DFT results

MoReS3Se in P3m1 (+3.6% (0001) biaxial strain) was studied in PBE+D3(BJ), where its computed E_g equals 0.00 eV. TiCoCu2 in P4mm (+1% biaxial strain in the (001) plane) was studied in PBE, where its computed E_g equals 0.00 eV. HfTiSnSiO8 in Pmmm was studied in MACE-MPA-0 (machine-learned potential), where its V/N equals 11.1 Å3/atom. Sn5ZnO6 in Pmm2 (-2% uniaxial strain along [010]) was studied in r2SCAN+D3(BJ), where its ΔE vs. the undeformed cell equals 0.645 meV per atom and its uniaxial normal stress (compression negative) equals -0.572 GPa.